gaseous TiCl3(OAc) (name: (acetato)trichlorotitanium) was studied in ωB97M-V without VV10//ωB97X-D3(BJ) (remark: not checked against measurements), where its average static electronic dipole polarizability equals 16.3 Å3.
Within ωB97M-V without VV10//ωB97X-D3(BJ), gaseous AlCl3(C2H4) (name: trichloro(ethylene)aluminium) (remark: not checked against measurements) is found to have an average static electronic dipole polarizability of 13.3 Å3.
gaseous GeMe3(OH) (name: hydroxytrimethylgermane) was studied in ωB97M-V without VV10//ωB97X-D3(BJ) (remark: not checked against measurements), where its average static electronic dipole polarizability equals 10.9 Å3.
Within ωB97M-V without VV10//ωB97X-D3(BJ), gaseous WCl3(OH) (name: trichloro(hydroxo)tungsten) (remark: not checked against measurements) is found to have an average static electronic dipole polarizability of 13.4 Å3.
Within ωB97M-V without VV10//ωB97X-D3(BJ), gaseous SnCl2(NMe2) (name: dichloro(dimethylamido)tin) (remark: not checked against measurements) is found to have an average static electronic dipole polarizability of 16.3 Å3.
Within ωB97M-V without VV10//ωB97X-D3(BJ), gaseous ClCO (name: chloroformyl radical) (remark: not checked against measurements) is found to have an average static electronic dipole polarizability of 4.68 Å3.
Within ωB97M-V without VV10//ωB97X-D3(BJ), gaseous Ag(PH3) (name: (phosphine)silver) (remark: not checked against measurements) is found to have an average static electronic dipole polarizability of 15.7 Å3.
Within ωB97M-V without VV10//ωB97X-D3(BJ), gaseous TiH2F (name: fluorodihydridotitanium) (remark: not checked against measurements; an electronic state is unsure) is found to have an average static electronic dipole polarizability of 6.45 Å3.
Within ωB97M-V without VV10//ωB97X-D3(BJ), gaseous PtMe(cod) (name: (1,5-cyclooctadiene)(methyl)platinum) (remark: not checked against measurements) is found to have an average static electronic dipole polarizability of 21.0 Å3.
gaseous LaS (name: lanthanum monosulfide) was studied in ωB97M-V without VV10//ωB97X-D3(BJ) (remark: not checked against measurements), where its average static electronic dipole polarizability equals 35.7 Å3.
Within ωB97M-V without VV10//ωB97X-D3(BJ), gaseous TaCl2(NH2) (name: amidodichlorotantalum) (remark: not checked against measurements; a ground state's spin is unsure; spin-contaminated) is found to have an average static electronic dipole polarizability of 12.7 Å3.
gaseous Zn(NCO) (name: (isocyanato)zinc) was studied in ωB97M-V without VV10//ωB97X-D3(BJ) (remark: not checked against measurements), where its average static electronic dipole polarizability equals 7.92 Å3.